Formula & Case & Theory & Remark & Result \\
\hline
bare Ru(0001) slab & dicarbonyl(cyclopentadienyl)cobalt adsorbed on a full inhibitor layer of bis(dimethylamino)dimethylsilane (bound by SiMe2(NMe2)2 → SiC6H17N2* + ½ H2; 1.9 per nm²), less one molecule per cell,, simulation cell cross-section 1.57 nm² & transition-state theory on optB88-vdW//r2SCAN+rVV10 & not checked against measurements; with estimated vibrations & Arrhenius activation energy of molecular desorption (250 °C) 2.86 eV; log10 of the rate constant of molecular desorption in s⁻¹ (150 °C) -15.5; log10 of the rate constant of molecular desorption in s⁻¹ (250 °C) -8.9; log10 of the rate constant of molecular desorption in s⁻¹ (350 °C) -4.5 \\
amorphous HfO$_{2}$ with 6.7 OH per 100 Å² of surface & tetrakis(dimethylamido)hafnium adsorbed on a full inhibitor layer of trichloro(propyl)silane (bound by Si(nPr)Cl3 + H* → SiC3H7Cl2* + HCl; 2.5 per nm²), simulation cell cross-section 1.19 nm² & transition-state theory on optB88-vdW//r2SCAN+rVV10 & not checked against measurements; one patch of a glass that a learned potential made; with estimated vibrations & Arrhenius activation energy of molecular desorption (250 °C) 1.06 eV; log10 of the rate constant of molecular desorption in s⁻¹ (150 °C) 6.5; log10 of the rate constant of molecular desorption in s⁻¹ (250 °C) 8.9; log10 of the rate constant of molecular desorption in s⁻¹ (350 °C) 10.5 \\
amorphous TiO2 with 4.1 OH per nm² & HfCl4 adsorbed on a full inhibitor layer of (dimethylamino)trimethylsilane (bound by SiMe3(NMe2) + H* → SiC3H9* + C2H7N; 3.4 per nm²), 1.46 nm² cell & transition-state theory on r2SCAN+rVV10 & not checked against measurements; it binds more strongly between the inhibitors; one patch of a glass that a learned potential made; rates may be too high at low temperature; with estimated vibrations & log10 of the rate constant of molecular desorption in s⁻¹ (150 °C) 12.6 \\
α-quartz silicon dioxide & point defect O$_{i}$, spin state with total moment 0 μB for defect charge 0 and 1 μB for defect charge -1 & HISS & a lower electronic state was found; from an extrapolated curve; such values missed their lab check & relaxation energy (charge -1, from the geometry of charge 0) 6.69 eV \\
gaseous Cu(OtBu) & - & ωB97M-V//PBE0-D3(BJ) & - & ground-state spin multiplicity 1 \\
gaseous WCl(NH2)5 & - & PBE0-D3(BJ) & - & W-Cl distance (centre to ligand) 2.412 Å; shortest W-N distance (centre to ligand) 1.966 Å; longest W-N distance (centre to ligand) 1.986 Å; intrinsic atomic orbital charge on the central W 1.71 e; Bader charge on the central W 2.83 e \\
InGaZnO$_{4}$ (space group R3m) doped with 3.1×10²¹ cm⁻³ Ce on 25% of the Ga sites & Ga and Zn on separate crystal planes, periodically arranged neutral dopants, cell fixed to the undoped r2SCAN one, spin-orbit interaction omitted & LAK on r2SCAN geometries & the same calculation in HSE06 missed its lab check; dopant states pin the Fermi level, so the carrier count is an estimate & optical effective mass along c (undoped host with as many electrons in rigid bands) 0.346 m_e; optical effective mass perpendicular to c (undoped host with as many electrons in rigid bands) 0.344 m_e \\
cyclo[C(CC)CHCHCHCHCH]* + O* → cyclo[C(CC)CCHCHCHCH]* + OH* on Mo(111) & - & r2SCAN+rVV10//rev-vdW-DF2 & the same calculation in rev-vdW-DF2 missed its lab check & activation barrier from the separately adsorbed reactants 1.29 eV \\